formula; case; theory; remark; oxygen 1s core-level binding energy minus its mean value in the film without defects [eV]
amorphous InGaZnO4; O atom (neighbours Zn at 1.94 Å (which has 5 O), Zn at 2.06 Å (4 O), In at 2.08 Å (5 O), In at 2.17 Å (5 O)), defect-free, quenched sample 1; r2SCAN ΔSCF; "not checked against measurements; a learned potential made the glass"; -0.02